First-principles data

Crystal & Case & Theory & Remark & Infrared intensity (per cell, field normal to the surface) [km/mol] \\
\hline
α-cristobalite SiO2(101) with 4.9 single silanols per nm² & band of the bend of OH bonded to Si (mixed with the Si-O stretch of OH bonded to Hf and Si; motion of the slab's own bonds; one mode per cell) at the reacting site after the step O-Hf(OMe)3* + H2S → O-Hf(OMe)2(SH)* + MeOH (earlier: Hf(OMe)4 monomer binds at O-H and loses OMe as MeOH), 1.6 nm² cell & r2SCAN+rVV10 & not checked against measurements; the product may have lower forms; less sure, as it couples to atoms that were held & 100 \\
(0001) surface of β-Si$_3$N$_4$ bearing 6.0 NH$_2$ and 6.0 NH per square nanometer & band of the bend of NH bonded to two Si (one mode per cell) at the reacting site after the step N-MoF5* + NH3 → N-MoF4(NH2)* + HF (earlier: MoF6 binds at N-H and loses F as HF; one surface proton had also moved), A$_{cell}$ = 1.5 nm² & r2SCAN+rVV10 & not checked against measurements; the product may have lower forms & 1.6 \\